Calculated properties

According to PET-OMat-S (machine-learned potential), the (0001) surface of MnNi3 (R-3m) (10.1 Å film) has a surface energy of 2.01 J m-2.
According to HSE06+D3, a free-standing 2D crystal of Ge1 S1 Se3 Sn1 (No. 11) (2L) has an E_vac − E_VBM of 6.37 eV.
At the r²SCAN+rVV10 level, Rh2 Si1(100) surface (No. 62) (10.7-Å-thick slab) shows a DOS within ~0.2 eV of EF of 0.731 states/eV per atom.
According to r²SCAN+D4+SOC, a neutral missing Cu atom (next to 6 Ag and 6 Cu) in Ag2 Cu7 (No. 162) (supercell of 27 atoms) has a DOS within ~0.4 eV of EF of 0.277 states/eV per atom.
According to HSE06, the (100) surface of Ba2CrO3F (P4/nmm) (9.8 Å film) has a maximum local spin moment of 2.513 μB.
At the r²SCAN+D3(BJ) level, Sb2Ga2STe4Se (Cm) shows an average distance between Se and its 2 nearest neighbours of 2.540 Å and an average distance between Te and its 2 nearest neighbours of 2.841 Å.
At the r²SCAN-L level, Hf2PdAu3 (P4mm) (remark: doubtful: it includes the strain energy of another functional's geometry) shows a ΔHf of -0.64 eV atom⁻¹.
At the r²SCAN level, Ag1 Cd2 Ga1 Se4(010) surface (No. 8) (4.2-Å-thick slab) shows an E_vac − E_CBM of 3.69 eV.
At the r²SCAN+SOC level, Au1 Ga1 Ti1 Zn1 (No. 47) shows a DOS within ~0.4 eV of EF of 0.547 states/eV per atom.
At the LDA level, Al1 Rb1 S2 (No. 15) shows a ΔHf of -1.40 eV atom⁻¹.
According to PBEsol, In2 Pd1(010) surface (No. 70) (12.3-Å-thick slab) has a surface energy of 0.90 J m-2.
According to r²SCAN, lanthanum cobaltate(001) surface (No. 62) (8.1-Å-thick slab) has an average nearest-neighbour interatomic distance of 1.977 Å, a height difference between the highest and lowest nuclei in the film of 7.573 Å and a shortest interatomic distance of 1.830 Å.
At the r²SCAN level, substitutional Au on the Ir site in Ca4 Ir1 (No. 221) (1 in every 8 substituted) shows a substitution energy of -1.00 eV.
At the PBEsol level, substitutional S on the Cl site in a sheet of tungsten dioxydichloride (with 25% sulfur) (remark: doubtful) shows an E_vac − E_CBM of 7.00 eV.
At the HSE06 level, Ca1 Rb2 Se4 Sn2(100) surface (No. 12) (7.7-Å-thick slab) shows a calculated minimum direct energy gap of 2.112 eV.
According to r²SCAN, Cd1 Hg2 Se3 (No. 9) has an a-axis length of 7.552 Å, a unit-cell parameter b of 13.08 Å, a lattice constant c of 7.558 Å, a ρ of 7.084 g/cc, an average nearest-neighbour interatomic distance of 2.663 Å and a cell angle beta (conventional cell) of 109.5 °.
According to HSE06, the (11-20) surface of RhCoPt2 (R-3m) (8.1 Å film) has a magnetization M of 1.15 Bohr magnetons per atom.
At the r²SCAN level, substitutional Ti on the Lu site in Cu1 Lu1 O2 (No. 194) (1 in every 8 substituted) (remark: doubtful: the run may have ended in a false, metastable or unconverged electronic or spin state) shows a mean dopant-site bond length (CN = 6) of 2.109 Å.
At the PBEsol level, the (001) surface of TiTa2Ge3Si3 (C2) (13.3 Å film) shows an E_vac − EF of 4.29 eV.
At the optB88-vdW level, Ca2PdCuP2 (P-6m2) shows a DOS within ~0.4 eV of EF of 0.346 states/eV per atom.
According to PBEsol+D3, Ag1 Ga1 S2 Se2 Zn2 (No. 8) (remark: doubtful: it includes the strain energy of another functional's geometry) has a ΔHf of -0.60 eV atom⁻¹.
At the HSE06 level, the (100) surface of CoPt3 (I4/mmm) (5.7 Å film) (remark: doubtful) shows a spin polarisation near the Fermi level of -7.18 %.
At the PBEsol+SOC level, Ge2 Ni2 Np1 (No. 139) (remark: not the ground state; doubtful) shows a DOS within ~0.2 eV of EF of 2.372 states/eV per atom, a maximum local spin moment of 0.081 μB and a largest magnitude of the atomic orbital moment μL of 0.135 μB.
According to HSE06, substitutional Ir on the Pd site (site 1 of 3) in Ge2 Ni2 Pd4 Si1 (No. 38) (1 in every 16 substituted) has a DOS within ~0.4 eV of EF of 0.222 states/eV per atom.
According to PBEsol, the (001) surface of Rh (Fm-3m) (17.0 Å film) has a surface energy of 2.76 J m-2.
According to r²SCAN, In1 Pd1 Sr1(001) surface (No. 62) (4.2-Å-thick slab) has an E_vac − EF of 2.51 eV.
According to rMGGAC, AgAuIn2Sn2 (P-4m2) (remark: doubtful) has a DOS within ~0.4 eV of EF of 0.337 states/eV per atom.
At the PBEsol level, the (11-20) surface of V2CoNiSi2 (R-3m) (7.6 Å film) shows a calculated E_gap of 0.00 eV.
According to OFR2, substitutional Se on the P site (site 1 of 2) in As1 In4 P2 Sb1 (No. 82) (1 in every 10 substituted) (remark: doubtful: it includes the strain energy of another functional's geometry) has a substitution energy of -0.20 eV.
At the r²SCAN level, Ag3 Cu2 (No. 139) shows a cell volume per atom of 14.9 Å^3/atom.
According to PBEsol, Mn1 V3(110) surface (No. 225) (4.1-Å-thick slab) has a surface energy of 2.95 J m-2.
At the HSE06 level, a neutral missing Cu atom in Cu1 P1 Zr4 (No. 124) (supercell size: 24 atoms, reference: pure elements) (remark: doubtful: it includes the strain energy of another functional's geometry) shows a formation energy of 1.24 eV.